Calculated properties

OFR2 run on ScPtNiGe₂ [I4̄m2, no. 119] finished: DOS near EF (about ±0.2 eV) = 0.764 states/eV per atom
MACE-MPA-0+D3(BJ) (machine-learned potential) run on MgVF₆ [C2/m, no. 12], biaxial ε∥ = -1%, (100) plane finished: mean atomic volume = 14.2 Å³/atom
r²SCAN0 run on Rb₂SnClBr₅ [I4mm, no. 107] finished: absorption edge at α = 10 μm⁻¹ = 4.758 eV, optical reflectance for 589 nm light = 7.784 %, optical constant n at 589 nm = 1.774, extinction coefficient κ (λ = 589 nm) = 0.000, optical constant n at 193 nm = 1.977, extinction coefficient κ (λ = 193 nm) = 0.031
PBEsol run on TaWMo₄RuIr [Pmm2, no. 25] finished: DOS near EF (about ±0.2 eV) = 1.089 states/eV per atom